HSE06 run on monoclinic BaCaCuO3(100) [C2/m, #12], 12.4 Å film (remark: doubtful: it includes the strain energy of another functional's geometry) finished: surface energy = 0.52 J/m²
rev-vdW-DF2 run on rhombohedral Zr3NbSe8 [R-3m, #166], two-dimensional (2D) nanosheet, 1 layer finished: energy of formation = -1.12 eV per atom